DFT results

With rev-vdW-DF2//r2SCAN+rVV10, we obtain for the etch step (*O)2SiF2 + HCl(g) → (*O)SiClF2 + *OH (HCl breaking the Si-O back bond) on a-SiO2 with 4.1 F atoms/nm² (at the Si that starts bonded to F at 1.56, F at 1.58, O at 1.60 and O at 1.61 Å, whose 1.61 Å bond breaks, 1.45 nm² cell) (remark: r2SCAN+rVV10 missed its lab check on barriers; one patch of a glass that a learned potential made; one site of one small amorphous model; the surface is metastable, as it has a lower form) an activation barrier (from the adsorbed state) of 1.40 eV, a transition-state energy (relative to the separated reactants) of 1.14 eV, a reverse barrier of 0.91 eV and an overall barrier (largest rise from any state to a later one) of 1.40 eV.
With PBE0-D3(BJ)//ωB97X-D3(BJ), we obtain for gaseous ClF2 (name: chlorine difluoride) (remark: not checked against measurements) a vertical ionization energy of 12.56 eV, an adiabatic ionization energy of 10.91 eV, a vertical electron affinity of 3.35 eV, an adiabatic electron affinity of 4.48 eV and an anion vertical detachment energy of 5.00 eV.
With DD-PBE0 on HSE06 geometries, we obtain for Cu on Si's site in zinc-blende SiGe (F-43m) (an ordered alloy, charge -2, spin 1/2, about Cs symmetry, nucleus: Ge with 1 Cu at 2.32 Å and 3 Si at 2.37 to 2.42 Å, 3.72 Å from the atom with the most spin, mean of 2 alike) a net spin on the atom (in its Voronoi cell) of 0.058 electrons.
With DD-r2SCAN, we obtain for Ga on C's site in C (Fd-3m) (in its lowest form at each charge) a relaxation volume (charge -1, Fermi level at the valence band top) of 10.8 Å³, a relaxation volume (charge -1, Fermi level at the conduction band bottom) of 10.0 Å³, a slope of the formation energy with tensile biaxial strain in the (001) plane (charge -1, Fermi level at the valence band top) of -566 meV/% and a slope of the formation energy with tensile strain under uniaxial stress along [110] (charge -1, Fermi level at the valence band top) of -280 meV/%.
With DFT-LDA, we obtain for polar orthorhombic (Pca21) ZrO2 with Al on 3.12% of the cation sites and F on 1.56% of the anion sites (stress-free, one quasi-random Zr31AlO63F cell, single domain, axis 1 the long one and 3 along the polarization as counted from fluorite) (remark: not checked against measurements) an elastic constant C44 of 84 GPa, an elastic constant C55 of 87 GPa and an elastic constant C66 of 123 GPa.
Calculations on (10-11)-oriented, nitrogen-terminated epsilon-phase TaN with an atomic carbon overlayer (1.12 nm² cell) with optB88-vdW//rev-vdW-DF2 (remark: not checked against measurements; lies above a mixture of thinner and denser layers in rev-vdW-DF2) yield a mean formation energy per adsorbate (4.5 per nm², against CH4(g) and H2(g)) of 2.23 eV and a mean formation energy per adsorbate (5.4 per nm², against CH4(g) and H2(g)) of 2.38 eV.
With ωB97X-D3(BJ), we obtain for gaseous IF (name: iodine monofluoride) a I-F distance of 1.906 Å.
Calculations on an O atom (bonded to 2 Ga and 1 Zn; 2.77 Å from the defect) at an O vacancy (charge 0; the missing O was bonded to 3 Ga; nearest metals Ga at 1.5 Å, Ga at 1.9 Å, Ga at 2.5 Å, Ga at 3.1 Å and Ga at 3.5 Å) in amorphous Ga-Zn-O with Ga:Zn = 5:1 with r2SCAN meta-GGA (remark: not checked against measurements; a learned potential made the glass; with the core hole its sign may differ) yield an initial-state O 1s binding-energy shift (relative to its element's mean in the defect-free film) of -0.35 eV and an initial-state O 1s binding-energy shift (relative to the same atom without the defect) of -0.24 eV.
With r2SCAN+rVV10, we obtain for a short-circuited capacitor of tetragonal P4mm BaTiO3(001) with TiN(001) electrodes (17 cation planes thick, ending in TiO2, rock-salt TiN strained to fit the film, abrupt single-domain model, at the interface that the polarization points away from) (remark: not checked against measurements; the electrode is strained by up to 6.1%) a distance from the film's outermost cations to the electrode's first plane of 2.21 Å, a buckling of the electrode's first plane of 0.20 Å, a Bader charge of the nearer half of the electrode of 2.48 e/nm², a mean Bader charge of the film's outermost O of -1.29 e and a greatest height of the film's O beyond its outermost cations of 0.13 Å.
With r2SCAN+rVV10, we obtain for the band of the N-H stretch of weakly hydrogen-bonded NH bonded to two Si (one mode per cell) at the reacting site before the step N-H* + SiMe3Cl → N-SiMe2Cl* + CH4 on β-Si3N4(0001) with 6.0 NH2 and 6.0 NH per nm² (1.5 nm² cell) (remark: not checked against measurements) an infrared intensity (per cell, field normal to the surface) of 11 km/mol.
Calculations on wurtzite AlN with B on 4.17% of the cation sites ((0001) film at 0% biaxial strain, one quasi-random Al46B2N48 cell) with r2SCAN+rVV10 yield a volume per cation site of 20.32 Å³, a c/a ratio of 1.603, a mean internal parameter u of 0.3814 and a mean in-plane stress (positive if tensile) of -0.1 GPa.
With B2GP-PLYP-D3(BJ)//ωB97X-D3(BJ), we obtain for the gas-phase EI fragmentation WCl5(SH) + e⁻ → [WCl4(SH)]⁺ (rearrangement ion) + Cl + 2e⁻ (remark: not checked against measurements) a thermochemical threshold energy at 0 K of 9.73 eV.
Calculations on the reaction Ru(EtCp)(dmpd)* → Ru(CH3C(CH)CHC(CH2)CH3)(EtCp)* + H* on Ru(0001) precovered with 7.5 O per nm² (1.59 nm² cell, dmpd: 2,4-dimethylpentadienyl) with rev-vdW-DF2 (remark: this method missed its lab check on clean surfaces' barriers; any barrier to entering the layer is left out) yield an energy of the transition state relative to the gas-phase reactant of -0.83 eV.
With transition-state theory on optB88-vdW//r2SCAN+rVV10, we obtain for the reaction O-H* + Hf(NMe2)4 → O-Hf(NMe2)3* + HNMe2 (Hf(NMe2)4 = tetrakis(dimethylamido)hafnium) at a full inhibitor layer of bis(dimethylamino)dimethylsilane (bound by SiMe2(NMe2)2 + H* → SiC4H12N* + C2H7N; 2.0 per nm²) on amorphous TiO2 with 4.1 OH per nm² (1.46 nm² cell, gas at 10 Pa) (remark: not checked against measurements; from a constrained structure, not a true saddle; one patch of a glass that a learned potential made; the true top may be higher; with estimated vibrations) a Arrhenius activation energy of the reaction from the adsorbed state (250 °C) of 0.69 eV, a log10 of the rate constant of the reaction from the adsorbed state in s⁻¹ (250 °C) of 2.6, a log10 of the reverse rate constant in s⁻¹ (250 °C) of 1.1 and a log10 of the reaction probability per collision (250 °C) of -6.4.
Calculations on gaseous GaH(NMe2)2 (name: bis(dimethylamido)hydridogallium) with PBE0-D3(BJ)//ωB97X-D3(BJ) (remark: not checked against measurements) yield an adiabatic ionization energy of 7.30 eV.
Calculations on rock salt-type GaN:Sc (58.3% of cations) (stress-free, one quasi-random Sc28Ga20N48 cell) with DFT (PBEsol) yield a lattice constant a of 4.377 Å.
With r2SCAN molecular dynamics, we obtain for the recoil ejection of SiCl from the surface of H/Si(111) (initially one H atop each surface Si) with 2.6 × 10¹⁴ cm⁻² of the H replaced by Cl (kick along the outward normal to the group SiCl as a whole, which has 3 Si-Si bonds to the surface and whose Si lies 2.08 Å below the highest atom, 1.15 nm² cell at 0 K, one trajectory after a recoil of 9.603 eV) a largest displacement in the slab (as the SiCl comes clear) of 0.31 Å.
Calculations on a Zn atom (bonded to 5 O; 2.46 Å from the defect) at interstitial H (charge -1; as a hydroxyl; nearest metals Zn at 2.5 Å, Ga at 2.7 Å, Zn at 2.7 Å, In at 2.8 Å and Zn at 2.8 Å) in a-InGaZnO4 with r2SCAN meta-GGA (remark: such values missed their lab check; a learned potential made the glass; metals trap two of the electrons, and in HSE06 such forms are almost never as stable as charge +1; includes a lasting rearrangement of the glass) yield a quadrupole coupling C_Q of ⁶⁷Zn of -8.6 MHz and a field-gradient asymmetry η of 0.66.
With r2SCAN meta-GGA, we obtain for an O atom (bonded to 3 In and 1 Ga; 3.48 Å from the defect) at an O vacancy holding one H (charge +1; as H on metal; the missing O was bonded to 4 In; nearest metals In at 2.2 Å, In at 2.2 Å, In at 2.5 Å, In at 3.1 Å and Zn at 3.4 Å) in a-InGaZnO (In:Ga:Zn = 10:1:1) (remark: such values missed their lab check; a learned potential made the glass; the sign means little, as η is near 1) a quadrupole coupling C_Q of ¹⁷O of 2.22 MHz and a field-gradient asymmetry η of 0.91.
Calculations on rutile TiO2 with 1 Al for Ti and 1 Cl for O in 8 formula units (lowest arrangement found, stress-free, space group Cm) with r2SCAN+rVV10 (remark: not checked against measurements) yield a share of O in the valence band edge of 0.92, a share of Cl in the valence band edge of 0.07, a share of Ti in the conduction band edge of 0.91 and a share of O in the conduction band edge of 0.08.
With r2SCAN+rVV10, we obtain for NH3 on the bare nickel (100) surface (coverage 1.04 per nm², intact) a net Bader charge on the adsorbate of 0.12 e, a work function change on adsorption of -0.98 eV and a magnitude of the adsorbate's Hirshfeld spin moment of 0.02 μB.
Calculations on the etch step *ReCl4 + *Cl → ReCl5(g) (the Re is an adatom, and takes Cl from the terrace) on Re(0001) with 5.7 Cl per nm² on its terrace (1.05 nm² cell) with rev-vdW-DF2//r2SCAN+rVV10 (remark: not checked against measurements; the saddle may be that of another motion) yield an activation barrier of 0.42 eV.
With r2SCAN on HSE06 geometries, we obtain for V_Y in cubic yttrium sesquioxide (Ia-3, no. 206) (charge -2, spin 1/2, on the Y site with 6 O at a mean 2.28 Å, about C1 symmetry, nucleus: Y with 6 O at 2.20 to 2.37 Å, 2.29 Å from the atom with the most spin) (remark: this charge is never the stable one) a net spin on the atom (in its Voronoi cell) of -0.011 electrons.
With ωB97M-V//ωB97X-D3(BJ), we obtain for gaseous GaMe3(C2H4) (name: (ethylene)trimethylgallium) a C 2p share of the orbital emptied by vertical ionization of 75 %, a Ga 4p share of the orbital emptied by vertical ionization of 10 %, a H 1s share of the orbital emptied by vertical ionization of 7 %, a C 2s share of the orbital emptied by vertical ionization of 4 % and a root-mean-square radius of the orbital emptied by vertical ionization of 1.9 Å.